1. MgNi2Cu3 (P6/mmm): HSE12s atomic volume 13 A^3/atom
2. pyrite-type N2Si, uniaxial strain ∥ [110]: +1.5%, transverse dimensions constant: r²SCAN+D3(BJ) lowest optical phonon frequency at Γ (imaginary shown as negative) 414.2 cm⁻¹, average high-frequency dielectric constant 5.222, n_avg (long-wavelength limit, mean over directions) 2.285
3. B4PtTi3 (No. 47): DFT-HSE06 density of states within about 0.2 eV of the Fermi energy 0.223 states/eV per atom
4. AlAs6Ga3In3Sb (No. 8): DFT-PBEsol polycrystalline longitudinal sound velocity 4.385 km/s, polycrystalline shear wave velocity 2.458 km/s, Debye characteristic temperature from elastic data 276.0 K
5. HfTiTe4 (I-4m2): DFT (LDA) density of states within about 0.4 eV of the Fermi energy 0.639 states/eV per atom
6. CoNi2PtSi2 (No. 99), keeping the PtPdNi2Si2 lattice: DFT-PBEsol density of states within about 0.2 eV of the Fermi energy 0.629 states/eV per atom, degree of spin polarisation around EF -19.87 %, highest spin magnetic moment among all atomic sites 0.167 Bohr magnetons
7. rock-salt magnesium sulfide (No. 225): DFT-PBEsol max. Γ phonon freq. (computed cell) 244.4 cm⁻¹
8. InRu2Y3 (No. 123): r²SCAN+SOC density of states within about 0.4 eV of the Fermi energy 0.496 states/eV per atom